Within PBEsol, the band of the rock of CH3 bonded to N (mixed with the rock of CH3 bonded to C; the lower in wavenumber of 2 such; 3 modes per cell) at the reacting site before the step O-H* + (O)2Hf(NEtMe)2* → (O)3Hf(NEtMe)* + HNEtMe (earlier: Hf(NEtMe)4 binds at O-H and loses NEtMe as HNEtMe, then the grafted group loses NEtMe as HNEtMe to another O-H) on amorphous SiO2 surface carrying 4.1 × 10¹⁴ OH/cm² (cell covering 1.5 square nanometres) (remark: such values missed their lab check in r2SCAN+rVV10; one small patch, and a learned potential made the glass) is found to have a harmonic freq. (intensity-weighted avg.) of 1067 1/cm.
The band of the O-H stretch of weakly hydrogen-bonded OH bonded to two Al (the lower in wavenumber of 2 such; one mode per cell) at the reacting site before the step O-SiMe3* + TiCl4 → O-TiCl3* + SiMe3Cl (earlier: SiMe3(NMe2) binds at O-H and loses NMe2 as HNMe2) on hydroxyl-covered (0001) face of alpha-Al2O3 with 15.3 bridged OH groups/nm² (cell covering 1.4 square nanometres) was studied in PBEsol (remark: such values missed their lab check in r2SCAN+rVV10), where its harmonic frequency ω equals 3716 1/cm.